DFT results

hexagonal Al5Nb3O12 (P6_3/mmc) by r2SCAN+rVV10 with independent particles and HSE06's gap -> polarization anisotropy of the absorption onset 1.90 eV, electronic contribution to the relative permittivity at the independent-particle level 6.18, theoretical maximum solar cell efficiency for a film 500 nm thick 8.8 %, α(589 nm) 0.00 per μm
orthorhombic Ti3B3N (Cmcm) by DFT (r2SCAN) -> bulk modulus 249 GPa
rhombohedral MgNiO2 (R-3m), temperature: 300, grain: 20 by r2SCAN+U -> four-phonon contribution to the total scattering rate of heat-carrying phonons at 300 K (BTE, r2SCAN+U) 6.0 %, thermal-conductivity-weighted median phonon mean free path Λ_50 at 300 K (Boltzmann transport, r2SCAN with Hubbard U) 46.9 nm
monoclinic Ge2As2S7 (Pc) by r2SCAN with the gap of HSE06, with independent particles -> optical constant k of the film at 193 nm 1.24, real part of the film's complex refractive index at 193 nm 2.19
tetragonal MgNbN2 (I4_1/amd) by r2SCAN, for the best-conducting or the mean polarisation -> lowest plasmon resonance energy (max-conductivity or avg. polarization) 2.12 eV
hexagonal TaC (tantalum carbide) (P6_3/mmc) by DFT (r2SCAN) -> shear elastic modulus 223 GPa, tensile modulus 547 GPa; vs lab value: TaC (B1, Fm-3m): shear modulus 220 GPa (300 K); TaC (Fm-3m): Young's modulus 560 GPa
cubic KNaTa2O6 (Fm-3m) by DD-RSH-CAM with spin-orbit coupling -> computed bandgap difference (lowest direct − fundamental, DD-RSH-CAM) 0.00 eV
monoclinic Ca11Si6C6 (P2_1/c) by hybrid DFT (HSE06) -> ΔE_f -0.26 eV atom⁻¹
monoclinic NaNiCr(PO4)2 (Cm) by r2SCAN+U -> shear elastic modulus 54 GPa, tensile modulus 136 GPa
cubic DyS (dysprosium monosulfide) (Fm-3m) by DFT (r2SCAN) -> ΔE_f -2.28 eV atom⁻¹
trigonal DyCu2Si2 (P-3m1) by DFT (r2SCAN) (remark: 4f levels left out) -> computed energy gap 0.00 eV
cubic Cs3KSi4As4Te4 (P-43m) by DFT (r2SCAN) -> computed energy gap 1.98 eV